compound; space group; theory; result
Mn3Cu4Ge2; P-62m; r²SCAN; "absorptive part of the interband relative permittivity at 0.5 eV 62; absorptive part of the interband relative permittivity at 0.75 eV 65; absorptive part of the interband relative permittivity at 1 eV 48; absorptive part of the interband relative permittivity at 1.25 eV 36; absorptive part of the interband relative permittivity at 1.5 eV 28; absorptive part of the interband relative permittivity at 2 eV 17"
Ba2CaPd4Sn3; P-4m2; r²SCAN; "absorptive part of the interband relative permittivity at 3 eV 8.2; absorptive part of the interband relative permittivity at 5 eV 5.6"
Sc4Ir2Zn; R-3m; r²SCAN; "absorptive part of the interband relative permittivity at 3 eV 12; absorptive part of the interband relative permittivity at 5 eV 9.8"
TiPt2Au; P4/mmm; r²SCAN; "absorptive part of the interband relative permittivity at 0.5 eV 7.4; absorptive part of the interband relative permittivity at 0.75 eV 9.2; absorptive part of the interband relative permittivity at 1 eV 13; absorptive part of the interband relative permittivity at 1.25 eV 25; absorptive part of the interband relative permittivity at 1.5 eV 31; absorptive part of the interband relative permittivity at 2 eV 28"
SrCaPdAu; F-43m; r²SCAN; "absorptive part of the interband relative permittivity at 0.5 eV 7.5; absorptive part of the interband relative permittivity at 0.75 eV 3.7; absorptive part of the interband relative permittivity at 1 eV 5.4; absorptive part of the interband relative permittivity at 1.25 eV 8.8; absorptive part of the interband relative permittivity at 1.5 eV 18; absorptive part of the interband relative permittivity at 2 eV 16"
Rh4AuZnGa2; P4/mmm; r²SCAN; "absorptive part of the interband relative permittivity at 0.5 eV 54; absorptive part of the interband relative permittivity at 0.75 eV 32; absorptive part of the interband relative permittivity at 1 eV 24; absorptive part of the interband relative permittivity at 1.25 eV 22; absorptive part of the interband relative permittivity at 1.5 eV 21; absorptive part of the interband relative permittivity at 2 eV 20"
PdZr3S6; R-3; r²SCAN; "absorptive part of the interband relative permittivity at 0.5 eV 16; absorptive part of the interband relative permittivity at 0.75 eV 14; absorptive part of the interband relative permittivity at 1 eV 13; absorptive part of the interband relative permittivity at 1.25 eV 15; absorptive part of the interband relative permittivity at 1.5 eV 12; absorptive part of the interband relative permittivity at 2 eV 5.9"
SrPd3O4; Pm-3n; r²SCAN; "absorptive part of the interband relative permittivity at 0.5 eV 18; absorptive part of the interband relative permittivity at 0.75 eV 7.8; absorptive part of the interband relative permittivity at 1 eV 9.0; absorptive part of the interband relative permittivity at 1.25 eV 17; absorptive part of the interband relative permittivity at 1.5 eV 16; absorptive part of the interband relative permittivity at 2 eV 9.1"
Y4CuAl3; P4/mmm; r²SCAN; "absorptive part of the interband relative permittivity at 0.5 eV 33; absorptive part of the interband relative permittivity at 0.75 eV 26; absorptive part of the interband relative permittivity at 1 eV 25; absorptive part of the interband relative permittivity at 1.25 eV 32; absorptive part of the interband relative permittivity at 1.5 eV 26; absorptive part of the interband relative permittivity at 2 eV 22"
LaPdPt; Cmcm; r²SCAN; "absorptive part of the interband relative permittivity at 0.5 eV 36; absorptive part of the interband relative permittivity at 0.75 eV 32; absorptive part of the interband relative permittivity at 1 eV 24; absorptive part of the interband relative permittivity at 1.25 eV 23; absorptive part of the interband relative permittivity at 1.5 eV 24; absorptive part of the interband relative permittivity at 2 eV 17"
HfCu12; I4/mmm; r²SCAN; "absorptive part of the interband relative permittivity at 3 eV 11; absorptive part of the interband relative permittivity at 5 eV 4.5"
CaIrInSn; Amm2; r²SCAN; "absorptive part of the interband relative permittivity at 0.5 eV 51; absorptive part of the interband relative permittivity at 0.75 eV 37; absorptive part of the interband relative permittivity at 1 eV 20; absorptive part of the interband relative permittivity at 1.25 eV 18; absorptive part of the interband relative permittivity at 1.5 eV 18; absorptive part of the interband relative permittivity at 2 eV 13"
Ru2AuAl3; Cmmm; r²SCAN; "absorptive part of the interband relative permittivity at 3 eV 11; absorptive part of the interband relative permittivity at 5 eV 7.4"
Ni5Zn; Cmmm; r²SCAN; "absorptive part of the interband relative permittivity at 0.5 eV 86; absorptive part of the interband relative permittivity at 0.75 eV 60; absorptive part of the interband relative permittivity at 1 eV 50; absorptive part of the interband relative permittivity at 1.25 eV 38; absorptive part of the interband relative permittivity at 1.5 eV 27; absorptive part of the interband relative permittivity at 2 eV 19"
Y2ZrInN; P4/mmm; r²SCAN; "absorptive part of the interband relative permittivity at 3 eV 12; absorptive part of the interband relative permittivity at 5 eV 7.5"
LaY2MgN; P4/mmm; r²SCAN; "absorptive part of the interband relative permittivity at 3 eV 8.7; absorptive part of the interband relative permittivity at 5 eV 4.2"
SrRuZn3; C2/m; r²SCAN; "absorptive part of the interband relative permittivity at 3 eV 11; absorptive part of the interband relative permittivity at 5 eV 5.8"
Mg5AgGa4; P4/mmm; r²SCAN; "absorptive part of the interband relative permittivity at 3 eV 11; absorptive part of the interband relative permittivity at 5 eV 1.6"
Rh4Ir2Pd; R-3m; r²SCAN; "absorptive part of the interband relative permittivity at 3 eV 15; absorptive part of the interband relative permittivity at 5 eV 4.1"
AgIn4Sn; Fddd; r²SCAN; "absorptive part of the interband relative permittivity at 0.5 eV 173; absorptive part of the interband relative permittivity at 0.75 eV 91; absorptive part of the interband relative permittivity at 1 eV 65; absorptive part of the interband relative permittivity at 1.25 eV 49; absorptive part of the interband relative permittivity at 1.5 eV 36; absorptive part of the interband relative permittivity at 2 eV 17"
Zr3Pd2; P4/mbm; r²SCAN; "absorptive part of the interband relative permittivity at 3 eV 10; absorptive part of the interband relative permittivity at 5 eV 8.3"
Ba2MgPd3As4; P-4m2; r²SCAN; "absorptive part of the interband relative permittivity at 0.5 eV 55; absorptive part of the interband relative permittivity at 0.75 eV 38; absorptive part of the interband relative permittivity at 1 eV 23; absorptive part of the interband relative permittivity at 1.25 eV 15; absorptive part of the interband relative permittivity at 1.5 eV 8.4; absorptive part of the interband relative permittivity at 2 eV 4.7"
Ti4Ga3; P6_3/m; r²SCAN; "absorptive part of the interband relative permittivity at 0.5 eV 54; absorptive part of the interband relative permittivity at 0.75 eV 52; absorptive part of the interband relative permittivity at 1 eV 38; absorptive part of the interband relative permittivity at 1.25 eV 30; absorptive part of the interband relative permittivity at 1.5 eV 28; absorptive part of the interband relative permittivity at 2 eV 21"
Zr4PdPt3; Pm; r²SCAN; "absorptive part of the interband relative permittivity at 3 eV 11; absorptive part of the interband relative permittivity at 5 eV 11"